Computed values

wurtzite ZnO with Mg on 33.3% of the cation sites ((0001) film at -3% biaxial strain, one quasi-random Zn32Mg16O48 cell) was studied in r2SCAN (remark: the same calculation in r2SCAN+rVV10 missed its lab check), where its ion-clamped dielectric constant perpendicular to c equals 3.60 and its optical dielectric constant along the c-axis equals 3.75.

Within LDA, wurtzite AlN containing 33.3 at.% yttrium relative to total cations ((0001) film, +2% biaxial strain, one Al₃₂Y₁₆N₄₈ SQS) (remark: the same calculation in r2SCAN+rVV10 missed its lab check) is found to have an ion-clamped dielectric constant perpendicular to c of 5.64 and an optical dielectric constant along the c-axis of 5.75.

zinc- and niobium-codoped wurtzite GaN, with 4.17% and 2.08% of cation sites occupied, respectively (stress-free, Ga₄₅Zn₂NbN₄₈ SQS supercell, one configuration) was studied in PBEsol (remark: the same calculation in r2SCAN+rVV10 missed its lab check), where its ion-clamped dielectric constant perpendicular to c equals 6.04 and its optical dielectric constant along the c-axis equals 6.27.

Within HSE06, calcium- and hafnium-codoped wurtzite Al₀.₇₅Sc₀.₂₅N, with 4.17% and 4.17% of cation sites occupied, respectively (stress-free, Al₃₂Sc₁₂Hf₂Ca₂N₄₈ SQS supercell, one configuration) (remark: the same calculation in r2SCAN+rVV10 missed its lab check) is found to have an ion-clamped dielectric constant perpendicular to c of 4.74 and an optical dielectric constant along the c-axis of 4.95.

wurtzite AlN containing 16.7 at.% indium relative to total cations ((0001) film, 0% biaxial strain, one Al₄₀In₈N₄₈ SQS) was studied in r2SCAN+rVV10 (remark: this method missed its lab check), where its ion-clamped dielectric constant perpendicular to c equals 4.58 and its optical dielectric constant along the c-axis equals 4.79.

Within r2SCAN+rVV10, calcium- and titanium-codoped wurtzite GaN, with 16.7% and 16.7% of cation sites occupied, respectively ((0001) film, -2% biaxial strain, one Ga₃₂Ca₈Ti₈N₄₈ SQS) (remark: this method missed its lab check) is found to have an ion-clamped dielectric constant perpendicular to c of 5.96 and an optical dielectric constant along the c-axis of 6.19.

B4 ZnO with 6.25 uncompensated O vacancies per 100 O sites (Zn₄₈O₄₅ supercell, cell shape and volume relaxed to zero stress) was studied in LDA (remark: the same calculation in r2SCAN+rVV10 missed its lab check), where its ion-clamped dielectric constant perpendicular to c equals 5.00 and its optical dielectric constant along the c-axis equals 5.11.

Within r2SCAN, magnesium- and hafnium-codoped wurtzite AlN, with 16.7% and 16.7% of cation sites occupied, respectively (stress-free, Al₃₂Mg₈Hf₈N₄₈ SQS supercell, one configuration) (remark: the same calculation in r2SCAN+rVV10 missed its lab check) is found to have an ion-clamped dielectric constant perpendicular to c of 4.74 and an optical dielectric constant along the c-axis of 4.99.

wurtzite GaN with Sc on 12.5% of the cation sites (stress-free, one quasi-random Ga42Sc6N48 cell) was studied in HSE06 (remark: the same calculation in r2SCAN+rVV10 missed its lab check), where its ion-clamped dielectric constant perpendicular to c equals 5.21 and its optical dielectric constant along the c-axis equals 5.35.

Within PBEsol, wurtzite AlN with Ga on 8.33% of the cation sites and Y on 8.33% of the cation sites (stress-free, one quasi-random Al40Ga4Y4N48 cell) (remark: the same calculation in r2SCAN+rVV10 missed its lab check) is found to have an ion-clamped dielectric constant perpendicular to c of 4.98 and an optical dielectric constant along the c-axis of 5.14.

Within LDA, wurtzite ZnO containing 50 at.% beryllium relative to total cations (stress-free, Zn₂₄Be₂₄O₄₈ SQS supercell, one configuration) (remark: the same calculation in r2SCAN+rVV10 missed its lab check) is found to have an ion-clamped dielectric constant perpendicular to c of 3.78 and an optical dielectric constant along the c-axis of 3.87.

wurtzite AlN with Mg on 18.8% of the cation sites and compensating vacancies on 6.25% of the N sites (stress-free, one quasi-random Al39Mg9N45 cell) was studied in r2SCAN+rVV10 (remark: this method missed its lab check), where its ion-clamped dielectric constant perpendicular to c equals 4.45 and its optical dielectric constant along the c-axis equals 4.76.

lithium- and yttrium-codoped wurtzite ZnO, with 16.7% and 16.7% of cation sites occupied, respectively (stress-free, Zn₃₂Li₈Y₈O₄₈ SQS supercell, one configuration) was studied in PBEsol (remark: the same calculation in r2SCAN+rVV10 missed its lab check), where its ion-clamped dielectric constant perpendicular to c equals 4.33 and its optical dielectric constant along the c-axis equals 4.41.

Within r2SCAN+rVV10, sodium- and aluminum-codoped wurtzite ZnO, with 16.7% and 16.7% of cation sites occupied, respectively (stress-free, Zn₃₂Na₈Al₈O₄₈ SQS supercell, one configuration) (remark: this method missed its lab check) is found to have an ion-clamped dielectric constant perpendicular to c of 3.72 and an optical dielectric constant along the c-axis of 3.81.

Within HSE06, strontium- and zirconium-codoped wurtzite GaN, with 12.5% and 12.5% of cation sites occupied, respectively (stress-free, Ga₃₆Sr₆Zr₆N₄₈ SQS supercell, one configuration) (remark: the same calculation in r2SCAN+rVV10 missed its lab check) is found to have an ion-clamped dielectric constant perpendicular to c of 5.56 and an optical dielectric constant along the c-axis of 5.66.

wurtzite-type Al₀.₇₅Sc₀.₂₅N containing Zr at 12.5% of cation sites and charge-balancing cation vacancies at 4.17% of cation sites (stress-free, Al₂₈Sc₁₂Zr₆N₄₈ SQS supercell, one configuration) was studied in LDA (remark: the same calculation in r2SCAN+rVV10 missed its lab check), where its ion-clamped dielectric constant perpendicular to c equals 5.76 and its optical dielectric constant along the c-axis equals 6.10.

wurtzite AlN with Sc on 16.7% of the cation sites ((0001) film at -2% biaxial strain, one quasi-random Al40Sc8N48 cell) was studied in r2SCAN (remark: the same calculation in r2SCAN+rVV10 missed its lab check), where its ion-clamped dielectric constant perpendicular to c equals 4.55 and its optical dielectric constant along the c-axis equals 4.77.

Within LDA, wurtzite ZnO containing 8.33 at.% calcium relative to total cations ((0001) film, -3% biaxial strain, one Zn₄₄Ca₄O₄₈ SQS) (remark: the same calculation in r2SCAN+rVV10 missed its lab check) is found to have an ion-clamped dielectric constant perpendicular to c of 4.70 and an optical dielectric constant along the c-axis of 4.90.

calcium- and silicon-codoped wurtzite GaN, with 25% and 25% of cation sites occupied, respectively (stress-free, Ga₂₄Ca₁₂Si₁₂N₄₈ SQS supercell, one configuration) was studied in r2SCAN (remark: the same calculation in r2SCAN+rVV10 missed its lab check), where its ion-clamped dielectric constant perpendicular to c equals 5.22 and its optical dielectric constant along the c-axis equals 5.26.

Within r2SCAN, wurtzite AlN containing 8.33 at.% gadolinium relative to total cations ((0001) film, +1% biaxial strain, one Al₄₄Gd₄N₄₈ SQS) (remark: the same calculation in r2SCAN+rVV10 missed its lab check) is found to have an ion-clamped dielectric constant perpendicular to c of 4.53 and an optical dielectric constant along the c-axis of 4.67.

zinc- and silicon-codoped wurtzite Al₀.₇₅Sc₀.₂₅N, with 8.33% and 8.33% of cation sites occupied, respectively (stress-free, Al₂₈Sc₁₂Si₄Zn₄N₄₈ SQS supercell, one configuration) was studied in LDA (remark: the same calculation in r2SCAN+rVV10 missed its lab check), where its ion-clamped dielectric constant perpendicular to c equals 5.34 and its optical dielectric constant along the c-axis equals 5.62.

Within PBEsol, magnesium- and titanium-codoped wurtzite AlN, with 8.33% and 8.33% of cation sites occupied, respectively ((0001) film, -3% biaxial strain, one Al₄₀Mg₄Ti₄N₄₈ SQS) (remark: the same calculation in r2SCAN+rVV10 missed its lab check) is found to have an ion-clamped dielectric constant perpendicular to c of 4.94 and an optical dielectric constant along the c-axis of 5.35.

Within HSE06, wurtzite AlN with Zn on 25% of the cation sites and Hf on 25% of the cation sites (stress-free, one quasi-random Al24Zn12Hf12N48 cell) (remark: the same calculation in r2SCAN+rVV10 missed its lab check) is found to have an ion-clamped dielectric constant perpendicular to c of 5.14 and an optical dielectric constant along the c-axis of 5.37.

Within r2SCAN, zinc- and zirconium-codoped wurtzite AlN, with 8.33% and 8.33% of cation sites occupied, respectively ((0001) film, +2% biaxial strain, one Al₄₀Zn₄Zr₄N₄₈ SQS) (remark: the same calculation in r2SCAN+rVV10 missed its lab check) is found to have an ion-clamped dielectric constant perpendicular to c of 4.72 and an optical dielectric constant along the c-axis of 4.97.